Simulation summary

- Cs2PdAu in P-3m1: r2SCAN+rVV10, for the best-conducting or the mean polarisation photon energy at which transitions between bands give an ε2 of 1 for the best-conducting or the mean polarisation 0.93 eV, energy of the lowest plasmon for the best-conducting or the mean polarisation 4.28 eV